Simulation summary

| formula | system | theory | remark | quadrupole coupling C_Q of ¹⁷O [MHz] |
|---|---|---|---|---|
| amorphous InGaZnO4 | O atom (bonded to 2 In and 2 Zn; 3.25 Å from the defect) at interstitial H (charge -1; as H on metal; nearest metals Ga at 1.6 Å, Zn at 1.7 Å, In at 2.9 Å, Zn at 3.0 Å and Zn at 3.5 Å) | LAK on r²SCAN geometries | such values missed their lab check; a learned potential made the glass; usually not the lowest form at this charge; includes a lasting rearrangement of the glass; the sign means little, as η is near 1 | 1.53 |